Relaxed structures from a DFT study of these cases:
- W on Ga's site with added H near the interface of amorphous SiO2 on β-Ga2O3(-201)
- W on Ga's site near the interface of amorphous SiO2 on β-Ga2O3(-201)

They can include metastable forms and reference structures, such as a clean host or a free molecule. Learned potentials proposed many of the starting structures, and made any amorphous part.

A periodic cell (Ga59HO156Si33W, charge +3, net moment 1 μB), relaxed in r2SCAN:
250
Lattice="10.5862 0 0 0.3246 10.5813 0 0 0 27.0751" pbc="T T T"
Ga 7.996 0.598 0.344
Ga 4.091 6.806 0.275
Ga 10.266 2.893 0.61
Ga 1.758 4.761 0.679
O 9.773 1.117 0.848
O 3.503 5.163 0.896
O 5.809 7.158 0.889
O 8.056 9.399 0.882
O 8.982 6.551 1.065
O 2.062 0.349 1.219
O 1.404 3.049 1.174
Ga 6.375 8.831 1.201
O 10.765 8.891 1.261
O 6.957 1.641 1.411
O 3.028 7.987 1.364
O 4.114 2.39 1.477
O 6.303 4.49 1.473
O 5.145 10.1 1.504
O 9.092 3.849 1.603
O 0.846 5.949 1.732
Ga 4.563 4.093 2.216
Ga 9.032 8.443 2.244
Ga 0.14 0.082 2.263
Ga 5.322 1.217 2.294
Ga 7.449 3.239 2.289
Ga 6.584 6.121 2.333
Ga 2.474 2.092 2.403
Ga 1.477 7.546 2.405
Ga 3.506 9.611 2.353
Ga 9.702 5.451 2.529
O 7.187 8.001 2.952
O 0.789 1.502 3.346
O 1.696 9.306 3.321
O 9.517 10.041 3.268
O 3.484 0.734 3.441
O 2.995 3.657 3.446
O 5.094 5.681 3.421
O 10.038 7.281 3.427
O 5.791 2.886 3.452
O 7.968 5.326 3.468
O 6.339 0.151 3.646
O 8.512 2.298 3.701
O 4.475 8.56 3.673
O 10.683 4.406 3.821
O 2.29 6.555 3.828
Ga 8.029 0.603 4.137
Ga 6.148 9.076 4.138
Ga 10.229 2.674 4.185
Ga 1.842 4.817 4.208
Ga 4.029 6.879 4.233
Ga 5.602 3.075 5.241
Ga 1.538 9.404 5.19
Ga 3.395 0.94 5.263
Ga 7.808 5.172 5.283
Ga 9.967 7.278 5.268
O 5.062 1.424 5.89
O 7.274 3.54 5.934
O 1.026 7.772 5.916
O 3.187 9.857 5.869
O 0.062 0.003 6.043
O 9.436 5.67 6.02
O 8.765 8.468 6.026
O 5.992 9.178 6.003
O 7.881 0.68 6.054
O 2.253 2.128 6.097
O 10.089 2.785 6.093
O 4.463 4.237 6.112
O 1.692 4.908 6.11
O 6.625 6.364 6.066
O 3.875 7.03 6.107
Ga 7.158 7.966 6.906
Ga 9.413 10.019 7.025
Ga 6.087 0.36 7.056
Ga 0.706 1.531 7.083
Ga 8.319 2.402 7.064
Ga 2.907 3.645 7.098
Ga 10.547 4.496 7.078
Ga 5.07 5.766 7.085
Ga 2.119 6.646 7.058
Ga 4.222 8.805 7.062
O 7.604 9.612 8.045
O 9.494 1.175 8.116
O 3.301 5.409 8.122
O 5.499 7.55 8.067
O 4.883 10.321 8.129
O 6.777 1.819 8.204
O 1.109 3.294 8.174
O 8.999 3.895 8.219
O 0.58 6.017 8.185
O 2.728 8.171 8.154
O 10.409 8.932 8.308
O 1.703 0.484 8.357
O 3.902 2.605 8.401
O 6.099 4.714 8.388
O 8.226 6.821 8.459
Ga 1.538 9.383 8.848
Ga 7.792 4.991 8.944
Ga 10.068 7.247 8.859
Ga 3.391 0.924 8.965
Ga 5.586 3.025 8.953
H 7.724 7.346 9.139
Ga 7.395 9.939 9.84
Ga 5.131 7.697 9.857
Ga 9.322 1.344 9.968
Ga 0.932 3.419 10.031
Ga 3.097 5.521 9.955
O 6.986 8.076 10.36
O 9.109 10.232 10.42
O 4.787 6.008 10.488
O 0.385 1.784 10.625
O 2.589 3.906 10.652
O 1.992 6.789 10.749
O 9.767 7.299 10.735
O 4.176 8.94 10.705
O 1.303 9.423 10.701
O 5.952 0.336 10.831
O 3.153 1.155 10.798
O 5.545 3.239 10.829
O 7.651 5.211 10.847
O 10.312 4.566 11.013
O 8.165 2.354 11.082
Ga 10.236 9.252 11.623
Ga 0.549 6.148 11.734
W 7.938 7.053 11.685
Ga 2.67 8.39 11.743
Ga 5.66 4.89 11.796
Ga 1.477 0.741 11.916
Ga 6.467 1.82 11.928
Ga 3.564 2.805 12.006
Ga 8.764 3.893 11.973
Ga 4.629 10.497 11.963
O 8.575 8.704 12.455
O 6.298 6.556 12.574
O 10.38 0.168 12.687
O 2.918 10.016 12.697
O 4.813 1.603 12.786
O 4.19 4.433 12.873
O 0.615 7.865 12.858
O 1.957 2.308 12.953
O 1.428 5.149 13.045
O 3.605 7.279 13.002
O 8.9 6.086 13.062
O 7.034 3.797 13.175
O 5.664 9.389 13.174
O 7.506 0.74 13.366
O 9.708 3.001 13.387
Ga 9.245 1.234 13.585
Ga 7.398 9.567 13.643
Ga 3.088 5.685 13.681
Ga 0.869 3.527 13.772
Ga 5.257 7.713 13.768
Si 0.562 7.924 14.505
Si 8.401 6.664 14.601
O 7.34 7.901 14.563
Si 6.991 3.928 14.85
O 0.891 9.43 14.954
O 1.637 6.861 15.063
O 9.759 7.349 15.145
O 7.794 5.311 15.244
O 4.788 7.239 15.428
O 9.34 0.573 15.499
O 7.667 2.585 15.492
O 5.5 4.03 15.481
O 0.717 4.207 15.46
O 3.128 5.175 15.652
Si 1.486 5.504 15.992
Si 0.564 10.499 16.118
O 1.205 1.195 16.287
Si 8.109 1.333 16.416
O 3.26 2.818 16.397
Si 4.191 4.127 16.422
O 6.928 0.318 16.827
Si 4.835 8.051 16.799
O 3.896 9.397 16.84
O 6.379 8.493 17.112
Si 2.165 2.06 17.32
O 0.931 5.963 17.395
O 0.451 9.637 17.446
O 8.956 1.749 17.694
O 4.481 4.604 17.933
O 4.241 7.164 18.023
Si 6.775 9.789 17.991
O 3.076 1.109 18.217
O 8.127 4.153 18.18
O 1.325 3.012 18.318
Si 3.821 10.152 18.297
O 9.137 6.444 18.72
Si 4.871 5.926 18.846
O 6.474 6.131 18.792
Si 10.755 6.303 18.8
O 5.389 10.151 18.795
Si 8.488 2.746 18.887
Si 0.972 9.268 18.963
O 8.023 9.526 18.982
Si 7.899 5.47 19.114
O 2.563 9.511 19.118
O 0.744 7.712 19.28
O 7.112 2.18 19.522
Si 0.665 3.477 19.751
O 0.56 5.091 19.773
O 9.762 2.84 19.862
O 10.527 10.149 19.854
O 4.3 5.907 20.348
Si 8.983 9.796 20.282
O 7.883 4.964 20.642
Si 6.901 1.567 21.029
O 1.493 3.05 21.04
O 8.014 0.415 21.12
O 5.407 0.982 21.192
O 9.11 8.538 21.288
O 3.273 10.341 21.722
Si 7.283 4.353 22.032
Si 4.381 5.607 21.968
O 7.313 2.735 22.058
Si 4.132 0.829 22.181
O 5.723 4.733 22.176
O 3.529 2.296 22.386
Si 2.331 3.355 22.395
O 3.02 4.816 22.367
O 0.88 8.813 22.53
Si 9.823 8.651 22.755
Si 2.15 9.806 22.831
O 4.513 6.903 22.937
O 8.256 4.918 23.177
O 1.172 0.596 23.358
O 9.254 9.997 23.475
O 4.693 0.373 23.624
O 9.329 7.34 23.567
O 1.372 3.141 23.712
O 3.072 9.2 24.011
Si 8.261 6.231 24.123
O 6.732 6.675 24.242
Si 0.85 1.763 24.398
Si 5.202 7.149 24.419
O 9.853 1.621 24.723
Si 4.407 9.889 24.657
Si 8.958 0.239 24.863
O 5.455 8.705 24.866
O 7.632 0.693 25.643
O 8.702 5.817 25.61
O 4.262 6.532 25.571
O 1.559 1.501 25.859
O 9.916 9.71 25.896
O 3.712 0.024 26.07
O 0.248 7.233 26.319
O 1.8 9.409 26.324
Si 2.218 0.231 26.641
O 10.705 4.638 26.714
Si 0.371 8.795 26.672
Si 9.783 6.053 26.752

A periodic cell (Ga59HO156Si33W, charge +3, net moment 1 μB), relaxed in r2SCAN:
250
Lattice="10.5862 0 0 0.3246 10.5813 0 0 0 27.0751" pbc="T T T"
Ga 4.105 6.8 0.285
Ga 8.003 0.581 0.352
Ga 10.273 2.881 0.614
Ga 1.767 4.75 0.681
O 9.781 1.104 0.848
O 3.514 5.152 0.89
O 5.822 7.15 0.901
O 8.063 9.383 0.89
O 8.992 6.537 1.063
O 2.072 0.334 1.224
O 1.415 3.035 1.167
Ga 6.385 8.821 1.25
O 10.777 8.879 1.264
O 6.965 1.616 1.428
O 3.046 7.976 1.381
O 4.123 2.373 1.483
O 6.307 4.471 1.474
O 5.149 10.092 1.51
O 9.096 3.836 1.601
O 0.856 5.94 1.732
Ga 4.567 4.077 2.216
Ga 9.045 8.434 2.249
Ga 0.153 0.071 2.263
Ga 5.326 1.198 2.313
Ga 7.455 3.223 2.291
Ga 6.591 6.102 2.333
Ga 2.48 2.08 2.404
Ga 1.488 7.535 2.411
Ga 3.525 9.597 2.375
Ga 9.709 5.44 2.529
O 7.202 7.986 2.968
O 0.796 1.493 3.345
O 1.712 9.296 3.327
O 9.531 10.032 3.271
O 2.999 3.649 3.443
O 5.102 5.663 3.424
O 10.048 7.273 3.427
O 3.491 0.724 3.451
O 5.796 2.864 3.457
O 7.972 5.312 3.464
O 6.343 0.115 3.667
O 8.516 2.287 3.702
O 4.506 8.549 3.695
O 10.695 4.39 3.805
O 2.3 6.547 3.833
Ga 8.033 0.591 4.134
Ga 10.233 2.666 4.183
Ga 1.847 4.809 4.21
Ga 4.041 6.868 4.236
Ga 6.185 9.035 4.204
Ga 5.601 3.063 5.245
Ga 1.55 9.397 5.193
Ga 3.402 0.93 5.271
Ga 7.798 5.178 5.28
Ga 9.96 7.283 5.269
O 5.068 1.412 5.902
O 7.27 3.54 5.936
O 1.024 7.772 5.919
O 3.199 9.847 5.881
O 0.073 0 6.04
O 9.446 5.654 5.983
O 8.763 8.463 6.043
O 7.887 0.68 6.052
O 2.259 2.123 6.098
O 10.092 2.782 6.088
O 4.454 4.226 6.102
O 1.688 4.904 6.11
O 6.624 6.359 6.085
O 3.878 7.019 6.11
O 6.026 9.135 6.06
Ga 9.416 10.016 7.012
Ga 6.098 0.333 7.05
Ga 0.704 1.534 7.071
Ga 8.319 2.405 7.059
Ga 2.904 3.644 7.095
Ga 10.538 4.507 7.082
Ga 5.062 5.757 7.073
Ga 2.107 6.643 7.06
Ga 7.219 7.898 7.062
Ga 4.253 8.789 7.061
O 9.496 1.177 8.107
O 3.288 5.402 8.118
O 5.486 7.545 8.101
O 2.739 8.16 8.149
O 7.607 9.636 8.062
O 4.888 10.318 8.148
O 6.783 1.81 8.216
O 1.101 3.298 8.172
O 8.985 3.894 8.215
O 0.566 6.036 8.191
O 10.398 8.953 8.319
O 1.698 0.492 8.352
O 3.901 2.615 8.41
O 6.071 4.717 8.384
O 8.208 6.844 8.43
Ga 7.785 5.103 8.797
Ga 9.958 7.252 8.779
Ga 1.542 9.373 8.795
Ga 3.388 0.93 8.949
Ga 5.597 3.027 8.945
Ga 7.353 9.976 9.825
Ga 9.296 1.362 9.938
Ga 3.073 5.531 9.939
Ga 5.134 7.703 9.871
Ga 0.909 3.431 10.019
O 9.063 10.26 10.435
O 4.757 6.019 10.499
O 6.952 8.189 10.537
O 0.348 1.804 10.63
O 2.556 3.926 10.66
O 9.751 7.34 10.729
O 4.173 8.943 10.714
O 1.334 9.441 10.657
O 5.924 0.364 10.842
O 3.13 1.168 10.791
O 5.517 3.246 10.832
O 7.624 5.212 10.795
O 1.985 6.798 10.762
O 10.281 4.58 11.022
O 8.137 2.342 11.08
W 7.897 6.974 11.546
Ga 10.265 9.275 11.484
Ga 0.53 6.163 11.72
Ga 2.667 8.391 11.735
Ga 5.607 4.887 11.791
Ga 1.462 0.747 11.897
Ga 6.431 1.845 11.927
Ga 4.601 10.507 11.946
Ga 3.535 2.801 11.993
Ga 8.756 3.86 11.95
O 6.291 6.495 12.576
O 8.644 8.771 12.562
O 10.368 0.142 12.653
O 2.894 10.02 12.687
O 4.786 1.605 12.795
O 1.935 2.305 12.949
O 4.159 4.415 12.883
O 0.609 7.881 12.859
O 8.869 6.199 13.038
O 3.579 7.271 13.011
O 1.388 5.161 13.052
O 7.049 3.79 13.169
O 5.604 9.378 13.174
H 9.175 8.378 13.272
O 7.479 0.764 13.39
O 9.695 2.986 13.379
Ga 9.244 1.212 13.554
Ga 3.061 5.671 13.668
Ga 5.253 7.668 13.736
Ga 7.282 9.642 13.704
Ga 0.85 3.524 13.765
Si 0.598 7.946 14.506
O 7.31 7.929 14.54
Si 8.369 6.687 14.589
Si 7.001 3.929 14.84
O 0.935 9.448 14.949
O 1.613 6.853 15.087
O 9.723 7.451 15.079
O 7.81 5.321 15.229
O 4.806 7.225 15.416
O 9.359 0.577 15.482
O 7.675 2.596 15.501
O 5.51 4.045 15.468
O 0.71 4.194 15.459
O 3.122 5.173 15.647
Si 1.482 5.484 16
Si 0.583 10.509 16.115
O 1.218 1.205 16.297
Si 8.126 1.332 16.403
O 3.276 2.821 16.395
Si 4.2 4.134 16.412
O 6.95 0.298 16.791
Si 4.852 8.043 16.783
O 3.92 9.395 16.82
O 6.399 8.481 17.096
Si 2.186 2.064 17.326
O 0.921 5.942 17.399
O 0.459 9.632 17.433
O 8.961 1.74 17.689
O 4.491 4.611 17.922
O 4.256 7.167 18.014
Si 6.797 9.779 17.974
O 3.103 1.107 18.21
O 8.133 4.149 18.174
O 1.349 3.014 18.328
Si 3.842 10.147 18.28
O 9.143 6.441 18.725
Si 4.88 5.929 18.843
O 6.483 6.13 18.791
Si 10.76 6.297 18.808
O 5.412 10.145 18.775
Si 8.492 2.741 18.881
Si 0.987 9.264 18.95
O 8.045 9.525 18.966
Si 7.905 5.463 19.115
O 2.58 9.506 19.093
O 0.758 7.708 19.267
O 7.116 2.173 19.516
Si 0.672 3.474 19.757
O 0.566 5.089 19.783
O 10.547 10.146 19.842
O 9.769 2.835 19.851
O 4.305 5.907 20.343
Si 9.002 9.793 20.273
O 7.891 4.95 20.638
Si 6.911 1.557 21.024
O 8.036 0.415 21.106
O 1.484 3.044 21.052
O 5.424 0.955 21.19
O 9.125 8.537 21.28
O 3.286 10.325 21.717
Si 7.289 4.343 22.03
Si 4.388 5.601 21.965
O 7.317 2.725 22.053
Si 4.14 0.819 22.175
O 5.73 4.725 22.166
O 3.545 2.293 22.348
Si 2.343 3.346 22.394
O 3.027 4.808 22.359
O 0.889 8.804 22.527
Si 9.832 8.646 22.753
Si 2.161 9.797 22.829
O 4.52 6.894 22.934
O 8.265 4.908 23.172
O 1.185 0.59 23.346
O 9.264 9.992 23.475
O 4.685 0.387 23.63
O 9.332 7.332 23.557
O 1.401 3.126 23.721
O 3.081 9.195 24.011
Si 8.27 6.221 24.12
O 6.738 6.656 24.239
Si 0.871 1.747 24.402
Si 5.214 7.147 24.415
O 9.874 1.608 24.726
Si 4.418 9.884 24.655
O 5.48 8.707 24.83
Si 8.974 0.229 24.868
O 7.65 0.684 25.648
O 8.716 5.807 25.604
O 4.274 6.547 25.576
O 1.583 1.475 25.856
O 9.933 9.695 25.894
O 4.055 10.578 26.079
O 0.258 7.22 26.319
O 1.817 9.389 26.33
Si 2.236 0.209 26.65
O 10.714 4.625 26.715
Si 0.385 8.78 26.675
Si 9.793 6.04 26.752

A periodic cell (Ga59HO156Si33W, charge +3, net moment 1 μB), relaxed in r2SCAN:
250
Lattice="10.5862 0 0 0.3246 10.5813 0 0 0 27.0751" pbc="T T T"
Ga 4.104 6.8 0.281
Ga 8.001 0.581 0.35
Ga 10.269 2.88 0.612
Ga 1.764 4.749 0.677
O 9.78 1.102 0.848
O 3.511 5.152 0.884
O 5.82 7.149 0.9
O 8.06 9.383 0.888
O 8.989 6.536 1.061
O 2.07 0.333 1.224
O 1.412 3.033 1.165
Ga 6.382 8.82 1.248
O 10.776 8.877 1.263
O 6.962 1.616 1.424
O 3.043 7.975 1.378
O 4.12 2.372 1.479
O 6.305 4.47 1.471
O 5.147 10.091 1.511
O 9.092 3.835 1.599
O 0.852 5.938 1.728
Ga 4.564 4.077 2.211
Ga 9.041 8.432 2.246
Ga 0.15 0.071 2.263
Ga 5.323 1.197 2.31
Ga 7.451 3.221 2.289
Ga 6.588 6.101 2.332
Ga 2.477 2.079 2.401
Ga 1.483 7.535 2.405
Ga 3.522 9.596 2.374
Ga 9.704 5.438 2.527
O 7.199 7.985 2.966
O 0.793 1.493 3.344
O 1.707 9.296 3.324
O 9.528 10.029 3.27
O 3.488 0.725 3.448
O 2.995 3.649 3.438
O 5.096 5.663 3.418
O 10.043 7.271 3.422
O 5.793 2.863 3.453
O 7.968 5.31 3.463
O 6.342 0.115 3.664
O 8.513 2.284 3.702
O 4.504 8.55 3.693
O 10.69 4.388 3.803
O 2.294 6.547 3.827
Ga 8.031 0.588 4.136
Ga 10.229 2.664 4.184
Ga 1.842 4.808 4.202
Ga 4.035 6.868 4.227
Ga 6.183 9.036 4.201
Ga 5.601 3.056 5.241
Ga 1.54 9.399 5.19
Ga 3.398 0.93 5.268
Ga 7.794 5.176 5.28
Ga 9.954 7.282 5.262
O 5.064 1.407 5.9
O 7.266 3.537 5.933
O 1.017 7.772 5.913
O 3.19 9.848 5.874
O 0.064 0.004 6.035
O 9.443 5.654 5.982
O 8.761 8.457 6.05
O 7.884 0.672 6.054
O 2.248 2.117 6.095
O 10.085 2.784 6.09
O 4.454 4.221 6.098
O 1.685 4.901 6.103
O 6.616 6.36 6.072
O 3.867 7.019 6.101
O 6.025 9.138 6.057
Ga 2.106 6.644 7.049
Ga 9.412 10.017 7.013
Ga 6.094 0.324 7.053
Ga 0.696 1.53 7.076
Ga 8.315 2.408 7.062
Ga 2.896 3.643 7.082
Ga 10.529 4.502 7.08
Ga 5.06 5.756 7.063
Ga 7.21 7.893 7.059
Ga 4.239 8.79 7.05
O 9.493 1.183 8.11
O 3.291 5.404 8.105
O 5.469 7.545 8.078
O 7.601 9.621 8.076
O 4.876 10.314 8.139
O 6.78 1.805 8.194
O 1.096 3.298 8.169
O 8.972 3.903 8.223
O 0.571 6.029 8.179
O 2.727 8.165 8.153
O 10.395 8.95 8.308
O 1.685 0.483 8.36
O 3.887 2.609 8.393
O 6.062 4.722 8.388
O 8.197 6.837 8.431
Ga 9.952 7.245 8.723
Ga 7.772 5.1 8.848
Ga 1.526 9.37 8.828
Ga 3.377 0.925 8.94
Ga 5.59 3.015 8.903
Ga 5.099 7.736 9.838
Ga 9.304 1.373 9.948
Ga 3.076 5.538 9.92
Ga 7.391 9.933 9.851
Ga 0.911 3.438 10.016
O 9.096 10.266 10.435
O 4.751 6.056 10.499
O 6.873 8.11 10.536
O 0.359 1.814 10.635
O 2.564 3.936 10.649
O 1.992 6.811 10.727
O 9.767 7.317 10.687
O 4.14 8.966 10.699
O 1.292 9.454 10.692
O 5.943 0.342 10.826
O 3.137 1.178 10.783
O 5.524 3.213 10.788
O 7.595 5.23 10.835
O 10.29 4.595 11.021
O 8.152 2.365 11.093
W 8.036 7.084 11.533
Ga 10.246 9.311 11.62
Ga 5.635 4.872 11.657
Ga 0.578 6.149 11.708
Ga 2.63 8.422 11.717
Ga 1.475 0.771 11.91
Ga 6.464 1.816 11.92
Ga 4.615 10.525 11.923
Ga 3.559 2.813 11.977
Ga 8.743 3.908 11.965
O 8.638 8.705 12.441
O 10.396 0.197 12.706
O 6.211 6.49 12.711
O 2.917 10.036 12.694
O 4.807 1.618 12.772
O 4.212 4.44 12.827
O 0.628 7.854 12.839
O 1.963 2.327 12.949
O 1.428 5.156 13.04
O 8.791 6.125 13.04
O 3.533 7.303 13
O 5.674 9.426 13.145
O 7.047 3.803 13.191
O 7.506 0.738 13.361
O 9.702 3.022 13.388
H 6.556 5.989 13.466
Ga 9.238 1.255 13.584
Ga 3.102 5.662 13.647
Ga 7.427 9.549 13.594
Ga 0.865 3.534 13.766
Ga 5.088 7.862 13.783
Si 0.595 7.915 14.486
Si 8.419 6.703 14.605
O 7.378 7.944 14.573
Si 7.009 3.908 14.862
O 0.9 9.423 14.94
O 1.675 6.87 15.062
O 9.808 7.307 15.135
O 7.75 5.35 15.218
O 4.809 7.263 15.428
O 9.347 0.563 15.499
O 7.702 2.584 15.507
O 5.513 4.002 15.483
O 0.73 4.22 15.453
O 3.155 5.167 15.626
Si 1.513 5.51 15.982
Si 0.573 10.488 16.109
O 1.212 1.184 16.285
Si 8.128 1.318 16.427
O 3.256 2.814 16.392
Si 4.198 4.112 16.415
O 6.935 0.321 16.84
Si 4.856 8.055 16.817
O 3.916 9.399 16.844
O 6.398 8.489 17.132
Si 2.166 2.053 17.32
O 0.972 5.961 17.393
O 0.465 9.62 17.435
O 8.976 1.731 17.705
O 4.485 4.595 17.924
O 4.253 7.151 18.018
Si 6.789 9.792 18.006
O 3.086 1.11 18.217
O 8.137 4.135 18.169
O 1.323 3.001 18.318
Si 3.833 10.154 18.303
O 9.153 6.427 18.691
Si 4.884 5.912 18.841
O 6.487 6.114 18.771
Si 10.772 6.295 18.788
O 5.399 10.152 18.804
Si 8.498 2.734 18.891
Si 0.984 9.259 18.955
O 8.036 9.527 18.994
Si 7.914 5.458 19.099
O 2.575 9.504 19.112
O 0.751 7.705 19.275
O 7.12 2.168 19.524
Si 0.67 3.472 19.754
O 0.568 5.086 19.766
O 10.546 10.148 19.844
O 9.767 2.837 19.869
O 4.316 5.897 20.343
Si 9.005 9.797 20.289
O 7.898 4.96 20.628
Si 6.923 1.56 21.037
O 1.496 3.05 21.043
O 8.05 0.422 21.125
O 5.438 0.956 21.208
O 9.133 8.537 21.291
O 3.299 10.326 21.723
Si 7.302 4.354 22.025
Si 4.397 5.601 21.966
O 7.332 2.736 22.055
Si 4.149 0.823 22.184
O 5.742 4.73 22.168
O 3.551 2.297 22.346
Si 2.349 3.349 22.39
O 3.035 4.811 22.362
O 0.901 8.804 22.529
Si 9.845 8.648 22.761
Si 2.172 9.798 22.832
O 4.527 6.898 22.931
O 8.281 4.921 23.162
O 1.192 0.591 23.344
O 9.279 9.997 23.478
O 4.685 0.399 23.645
O 9.344 7.338 23.569
O 1.405 3.128 23.716
O 3.089 9.196 24.015
Si 8.278 6.226 24.12
O 6.745 6.658 24.234
Si 0.88 1.749 24.401
Si 5.221 7.151 24.412
O 9.884 1.61 24.733
Si 4.425 9.885 24.662
O 5.491 8.71 24.825
Si 8.981 0.233 24.871
O 7.655 0.691 25.645
O 8.715 5.805 25.604
O 4.28 6.553 25.572
O 1.598 1.477 25.852
O 9.928 9.695 25.9
O 4.06 10.568 26.09
O 0.258 7.219 26.318
O 1.813 9.391 26.327
Si 2.239 0.208 26.651
O 10.712 4.623 26.713
Si 0.383 8.78 26.675
Si 9.793 6.039 26.752
